{"formula": "Ti in place of one Si atom in the top plane of the Mo/Si-terminated tetragonal MoSi2(110) surface", "xc": "RPBE on rescaled rev-vdW-DF2 geometries", "remark": "the same calculation in rev-vdW-DF2 missed its lab check on pure metals", "ΔE_sub (Ti from Ti(s), Si to Si(s)) [eV]": -0.36, "ΔE_seg (this site minus the equivalent site at 4.5 Å depth) [eV]": -1.24}
{"formula": "Ti in place of one Ni atom 1.7 Å below the Ni/Si-terminated NiSi(111) surface", "case": "axes b < a < c", "xc": "RPBE on rescaled rev-vdW-DF2 geometries", "remark": "the same calculation in rev-vdW-DF2 missed its lab check on pure metals", "E_sub (Ti from Ti(s), Ni to FM Ni(s)) [eV]": 0.82, "ΔE_seg (this site minus the equivalent site at 4.0 Å depth) [eV]": -0.26}
{"formula": "N in place of one Si atom 0.3 Å below the Si-terminated C49-TiSi2(021) surface", "case": "axes a < c < b, N relaxes off the site", "xc": "rev-vdW-DF2", "remark": "this method missed its lab check on pure metals; the real surface would probably be partly covered by its own adatoms", "E_form(N_Si) with respect to NH₃(g) − 3/2 H₂(g) and solid Si [eV]": 0.45, "ΔE_seg (this site minus the equivalent site at 5.1 Å depth) [eV]": -2.28}
{"formula": "Ge in place of one Ru atom 0.8 Å below the stepped Ru(10-15) surface", "xc": "rev-vdW-DF2", "remark": "this method missed its lab check on pure metals", "ΔE_sub (Ge from Ge(s), Ru to Ru(s)) [eV]": -1.30, "ΔE_seg (this site minus the equivalent site at 3.9 Å depth) [eV]": -1.54}